Calculated properties

ScZnAl (Imma); r²SCAN; field gradient Vzz (Sc) -0.18 ×10²¹ V/m²; field gradient's asymmetry (Sc) 0.27; quadrupole coupling size (Sc) 0.942 MHz; highest NQR line (Sc) 0.200 MHz; field gradient Vzz (Zn) 1.94 ×10²¹ V/m²; field gradient's asymmetry (Zn) 0.01
NiSbF5 (P-1); r²SCAN+U; field gradient Vzz (Sb) -25.5 ×10²¹ V/m²; field gradient's asymmetry (Sb) 0.65; quadrupole coupling size (Sb) 334 MHz; highest NQR line (Sb) 93.8 MHz